{"compound": "W_Al at the Σ5 (310)[001] STGB of CsCl-type NiAl", "system": "substituting on the most open Al site, one solute atom per 0.78 nm²", "method": "r2SCAN", "remark": "not checked against measurements", "segregation energy relative to a substitutional site in bulk NiAl (negative = favorable segregation) [eV]": -0.33}
{"compound": "S substituting for Al at the coincidence interface of NiAl(110) with O-terminated α-quartz SiO2(0001)", "system": "substituting for Al 1.8 Å from the interface plane, one solute atom per 1.74 nm², matched at 15:8 surface cells, rotated by 30°, SiO2 strained by 2.9% and 0.8%", "method": "r2SCAN", "remark": "not checked against measurements; an idealized interface, with no sites tried inside the SiO2; the partner has distorted; the solute has traded sites with a host atom; the solute relaxes over 1 Å off that site", "segregation energy relative to a substitutional site in bulk NiAl (negative = favorable segregation) [eV]": -2.81}